[the study of adsorption in the RPA (on RPBE's orbitals and r2SCAN+rVV10's structures)] TaVO4 (tantalum vanadium oxide) (P2/c, #13), (010) slab, sites: 1: adsorption energy of H in the RPA = 0.40 eV
[r2SCAN+U] Ca8MnNbO39Ta10Tl4 (P1, #1): density = 6.91 g/cm³, energy above competing phases = 37 meV/atom
[r2SCAN+rVV10] Na2BiTaO6 (sodium bismuth tantalum oxide) (P21/c, #14): net moment = 0.0 μB/atom
[DFT (r2SCAN)] BGe15Rh16 (Pm, #6): volume = 15 Å³/atom
[r2SCAN+rVV10] Sr3GeO5 (Pa-3): shear modulus = 41 GPa, Young's modulus = 107 GPa
[r2SCAN+rVV10] Ca3CdSe4 (calcium cadmium selenide) (I4/mmm, #139): volume = 25 Å³/atom
[DFT (r2SCAN)] Ti8N7 (titanium nitride) (C2/m, #12): volume = 10 Å³/atom
[r2SCAN+rVV10] AgTaS3 (silver tantalum sulfide) (Cmcm, #63): energy of formation = -0.8 eV/atom
[rev-vdW-DF2] GeS2 (P42/nmc, #137): density = 3.39 g/cm³, energy above competing phases = 22 meV/atom; vs measured: GeS2 (phase not stated): density = 3.09 g/cm³
[BEEF-vdW] Na2O7Si3 (C2/c, #15), compare: mixture: formation energy in BEEF-vdW = -2.495 eV per atom, spread of the formation energy over BEEF-vdW's ensemble = 0.230 eV per atom, spread of the energy above the mixture of its competing phases = 39 meV per atom, share of the ensemble in which it lies below the mixture of its competing phases = 0.00 %
[DFT (r2SCAN)] Mg2Ni4Ir9Cu5 intermetallic (R3m, #160), (10-14) slab: surface energy = 1.9 J/m2
[hybrid DFT (HSE06)] BaCu2Te2 (barium copper telluride) (Pnma, #62): calculated band gap = 1.3 eV
[DFT (r2SCAN)] (100)-oriented FK3Se surface (Pnma, #62): surface energy = 0.3 J/m2
[DFT (r2SCAN)] Cs2GeSe4Zn (C2, #5): volume = 35 Å³/atom
[DFT (r2SCAN)] Cs2NaFe2Co10As36 (P-3): density = 7.06 g/cm³, energy above competing phases = 74 meV/atom, cohesive energy = 3.43 eV/atom, states at Fermi level = 0.23 per eV per atom
[BEEF-vdW against the same mixture relaxed again] Zr26N27 (Fm-3m), compare: mixture: energy in BEEF-vdW above the mixture of its competing phases = 2 meV per atom